Calculated properties

Compound  Space group  Theory  Result
N2Ti4Zn  Cmcm  DFT (PBEsol)  average DOS within approximately ±0.4 eV of the Fermi level 0.462 states/eV per atom
BiCu  Pmma  rVV10  atomic volume 22.8 Å³/atom
FeGa4Rh5  P4/mmm  r2SCAN meta-GGA  total magnetic moment per atom 0.43 μ_B/atom
Hf5SSe9  Cm  r2SCAN+D3(BJ)  average interlayer distance d 6.178 Å